Calculated properties

TaSnSe₄ [P2/m, monoclinic], free-standing 2D crystal, layer count 1 by PBE+D3(BJ) -> cleavage energy 0.4 J/m²
NaLiTaNbO6 [R3] by DFT (PBEsol) -> electron effective mass 1.15 electron masses
fluorite-type Al2Cu [Fm-3m], (111) surface, 13.2 Å film by DFT (r2SCAN) -> density of states within about 0.2 eV of the Fermi level 0.386 states/eV per atom
Ti2Ga [P63/mmc], (10-10) surface, 15.5 Å film by PET-OMat-S (machine-learned potential) -> surface energy 2.0 J/m²
In₂Ga₂AlP₅ [Imm2, orthorhombic], (010) face, 7.9-Å-thick slab by TPSS (remark: doubtful: it includes the strain energy of another functional's geometry) -> surface energy 0.7 J/m²
anatase iridium oxide by MACE-MPA-0 (machine-learned potential) -> formation energy -0.7 eV per atom; vs observed: IrO2 (P42/mnm): formation enthalpy = -241.5 kJ/mol (298 K)
Al₄P₂AsSb [Pm, monoclinic] by DFT (r2SCAN) -> hole mass (harmonic mean over directions) 0.266 m_e, highest zone-centre vibration of the computed cell 422.7 cm⁻¹
LaLuZr₂O₇ [Imma, orthorhombic] by SevenNet-l3i5 (machine-learned potential) (remark: doubtful: the cell and its end members may not have kept one structure) -> energy of mixing from La2Zr2O7 and Lu2Zr2O7 in the Fd-3m structure 9.168 meV/atom
La2Pt3AuSi4 [C2] by r2SCAN+D3(BJ) -> density of states within about 0.4 eV of the Fermi level 0.371 states/eV per atom
PtAu [P4/mmm, tetragonal] by EAM (force field) -> volume 17 Å³ per atom
NaMoO2 [R-3m] by DFT (r2SCAN) (remark: doubtful: it includes the strain energy of another functional's geometry) -> formation energy -1.9 eV per atom
MgLaTl [P6̄2m, hexagonal] by PBE+D3(BJ) -> density of states within about 0.4 eV of the Fermi level 0.505 states/eV per atom
MoNi₃ [Pmmn, orthorhombic], (100) face, 8.3-Å-thick slab by DFT (LDA) -> surface energy 2.8 J/m²
zinc zirconate [R3c, rhombohedral] by rigid-ion Morse (force field) (remark: without LO-TO splitting) -> highest zone-center phonon 866 cm⁻¹
MgCdS2 [R-3m], Ga substituting for Cd, 1 in 7 by DFT (LDA) (remark: doubtful: it includes the strain energy of another functional's geometry) -> substitution energy 0.5 eV
WMoSi4 [Cmmm] by DFT (PBE) -> bulk modulus 212 GPa
SiSSe [P3m1, trigonal], free-standing 2D crystal, layer count 1 by DFT (LDA) (remark: doubtful) -> ionization energy 5.9 eV
ZnCdO₂ [P4/mmm, tetragonal] by PBE+D3(BJ) (remark: doubtful: it includes the strain energy of another functional's geometry) -> energy of mixing from CdO and ZnO in the Fm-3m structure 106.7 meV/atom
MoPt2-type VNi₂, (010) face, 7.1-Å-thick slab by PET-OMat-S (machine-learned potential) -> surface energy 2.8 J/m²
KRbLa₂Sn₄O₁₂ [I4/mmm, tetragonal] by DFT (PBE) (remark: doubtful) -> hole mass (harmonic mean over directions) 2.147 m_e
HfMoSi [Pnma, orthorhombic] by SevenNet-0 (machine-learned potential) -> volume 17 Å³ per atom
β-nickel monoaluminide, (110) face, 16.4-Å-thick slab by DFT (PBE) -> surface energy 1.6 J/m²
ThCr2Si2-type YIr₂Si₂, (100) face, 8.0-Å-thick slab by DFT (LDA) (remark: doubtful) -> density of states within about 0.2 eV of the Fermi level 0.585 states/eV per atom
Rb₄HCl₃ [P4/mmm, tetragonal], (110) face, 16.1-Å-thick slab by HSE06@PBE -> ionization energy 4.6 eV
Cu2AsBr [P3m1] by RPBE -> density of states within about 0.2 eV of the Fermi level 0.325 states/eV per atom, mean Fermi velocity 5.341 10⁵ m/s
InAlSb2 [R3m], neutral Sb vacancy (next to 1 Al and 3 In), 28-atom cell by DFT (PBEsol) -> mean outward shift of the defect site's first shell of neighbours -0.358 Å, largest shift of a host atom 0.667 Å
titanium monosilicide, film with its surfaces parallel to the (010) planes, ~13 Å thick, outermost Ti replaced by Ta by PW91 -> density of states within about 0.2 eV of the Fermi level 0.683 states/eV per atom
cubic potassium fluorosilicate, (110) face, 8.6-Å-thick slab by HSE06@PBE -> ionization energy 10.1 eV
Pt2SSe2Te [P3m1], neutral S-on-Se antisite (site 1 of 2), 24-atom cell, from the pure elements by DFT (r2SCAN) (remark: doubtful: it includes the strain energy of another functional's geometry) -> formation energy 0.1 eV
W₂MoS₆ [Cm, monoclinic], neutral W_S center (site 2 of 6), 36 atoms per supercell by r2SCAN+rVV10 -> net spin moment of the cell 2 μB, largest spin moment on one atom 1.326 μB
molybdenite (molybdenum disulphide) [P6₃/mmc, hexagonal], neutral Moᵢ center, 24 atoms per supercell by PBE+D3(BJ) -> computed gap between filled and empty levels 0.000 eV
SnPtSe₄ [P2/c, monoclinic], free-standing 2D crystal, layer count 1 by rev-vdW-DF2 -> computed smallest direct gap 1.377 eV